formula	theory	result
Ni(CH₂CHCH₂)(CH₂CHCH) on Ni/Si-terminated NiSi(111)	rev-vdW-DF2	shortest Ni–Si bond length between adsorbate and surface 2.29 Å; shortest adsorbate-surface Ni-Ni bond length 2.62 Å; shortest C–Si bond length between adsorbate and surface 1.94 Å; longest Ni–C bond in the adsorbed species 2.16 Å; longest carbon-carbon bond length in the adsorbate 1.50 Å
Ni(CH2CHCH2) adsorbed on Ni-terminated δ-Ni2Si(100) (axes b < a < c)	rev-vdW-DF2	shortest Ni–Si bond length between adsorbate and surface 2.23 Å; shortest adsorbate-surface Ni-Ni bond length 2.39 Å; shortest C–Ni bond length between adsorbate and surface 2.04 Å; nickel–carbon bond length in the adsorbate 1.98 Å; longest C–H bond in the adsorbed species 1.13 Å; longest carbon-carbon bond length in the adsorbate 1.47 Å